DFT results

MgF2 (magnesium fluoride) in P42/mnm, No. 136 (rutile-type structure, in tension along [001], other stresses relaxed) was studied in DFT (r2SCAN) (remark: past the first instability in r2SCAN), where its energy relative to the unstrained structure at 20% tensile strain equals 164.5 meV atom⁻¹, its energy relative to the unstrained structure at 22.5% tensile strain equals 198.5 meV atom⁻¹, its energy relative to the unstrained structure at 25% tensile strain equals 233.7 meV atom⁻¹, its energy relative to the unstrained structure at 27.5% tensile strain equals 269.6 meV atom⁻¹, its energy relative to the unstrained structure at 30% tensile strain equals 305.8 meV atom⁻¹ and its energy relative to the unstrained structure at 32.5% tensile strain equals 342.0 meV atom⁻¹.